Simulation summary

Q: What does r2SCAN give for Cl on Se's site next to a vacancy of W in 2H-WSe2 (P63/mmc) (2H polytype, at the measured lattice, charge 0, C1 but nearly Cs symmetry) (remark: the ground state's spin is unsure)?
A: The mean separation of the defect's chlorine atom from 2 neighbouring tungsten atoms is 2.450 angstrom and the net integrated spin magnetization is 1 μB.